| formula | system | method | remark | ⁹¹Zr dipolar hyperfine term T (A∥ = a_iso + 2T) [MHz] |
|---|---|---|---|---|
| baddeleyite (zirconium oxide) | Ru replacing Zr, charge +1, spin 3/2, about C1 symmetry, nucleus: Zr with 7 O at 2.05 to 2.33 Å, 3.37 Å from the atom with the most spin | DD-PBE0 on HSE06 geometries | hardly checked against measurements for such a metal; the isotropic part lacks core polarization | -0.65 |